Simulation summary

When MgHfZnGa in Pmmm, no. 47 (on the lattice of MgTiZnGa) is calculated with DFT (r2SCAN) (remark: without LO-TO splitting), the top zone-centre optical mode is 335 1/cm.

When ZrV3In2C2 in P3m1, no. 156 is calculated with DFT (PBEsol), the lowest zone-centre optic mode frequency (negative when imaginary) is 66.22 1/cm, the phonon-induced electrical resistivity parallel to the basal plane at 300 K is 55.28 uOhm cm, the phonon resistivity ρph parallel to c at T = 300 K is 119.9 uOhm cm, the electron-phonon coupling constant λ is 0.461 and the electron MFP at 300 K is 3.824 nm.

When TaAlIr3 in Cmcm, no. 63 is calculated with DFT (PBEsol), the density of electronic states g(E) within roughly 0.2 eV on either side of the Fermi level is 0.461 states/eV per atom, the arithmetic mean of the Voigt and Reuss shear moduli is 98.33 GPa, the polycrystalline Young's modulus (Hill) is 264.2 GPa, the isotropic Poisson ratio (VRH) is 0.343, the longitudinal wave speed cL in a polycrystal is 4.828 km s⁻¹ and the transverse wave speed cT in a polycrystalline solid is 2.359 km s⁻¹.

When Sr2NiAl in R3m is calculated with DFT (PBEsol), the lowest zone-centre optic mode frequency (negative when imaginary) is 67.28 1/cm.

We ran PET-OMat-S (machine-learned potential) on PdGa3 in Cmcm, no. 63 and found that its mean atomic volume is 17.9 Å3/atom.

We ran DD-RSH-CAM on Cs2TeCl4I2 in I4/mmm, no. 139 and found that its calculated Eg^dir is 3.399 eV.

When MgNiO2 in I4_1/amd, no. 141 (+2% biaxial strain in the (001) plane) is calculated with rigid-ion Morse (force field) (remark: not the ground state), the lowest zone-centre optic mode frequency (negative when imaginary) is 171.8 1/cm.

When AlBNAs in R3m is calculated with PET-OMAD-S (machine-learned potential) (remark: without LO-TO splitting), the top zone-centre optical mode is 851 1/cm.

When Ba2La2O2S3 in C2/m is calculated with MGGAC, the electron band mass is 0.77 m₀.

When BaSnF6 in Fm-3m, no. 225 (+1.6% biaxial strain in the (001) plane) is calculated with DFT (PBEsol), the calculated Eg^dir is 5.690 eV.

We ran PET-OMat-S (machine-learned potential) on GaAl5N5Sb in P3m1, no. 156 and found that its formation enthalpy is -0.98 eV atom⁻¹.

We ran TM on Ti2Ge2O7 in C2/m, no. 12 (on the lattice of Ti2Si2O7) and found that its net magnetization is 0.18 μ_B/atom.

When ordered CaGa1.5Al0.5 in Cm, no. 8 is calculated with DFT (r2SCAN), the mean atomic volume is 21.3 Å3/atom.

When CaMg5Se6 in Cm is calculated with DFT (PBEsol), the arithmetic mean of the Voigt and Reuss shear moduli is 11.62 GPa, the polycrystalline Young's modulus (Hill) is 32.07 GPa, the highest Gamma-point phonon wavenumber of the calculated cell is 292.1 1/cm, the E_mix (ref. MgSe and CaSe, both F-43m) is 12.97 meV atom⁻¹, the isotropic Poisson ratio (VRH) is 0.380 and the longitudinal wave speed cL in a polycrystal is 4.332 km s⁻¹.

We ran HSEsol on AgAlIn2 in Amm2, no. 38 and found that its calculated band gap Eg is 0.00 eV.

We ran HISS on ordered Ba2Zn0.5Cd0.5 in P2/m, no. 10 and found that its density of electronic states g(E) within roughly 0.4 eV on either side of the Fermi level is 0.870 states/eV per atom and its E_mix (ref. Ba2Zn and Ba2Cd, both I4/mmm) is 4.677 meV atom⁻¹.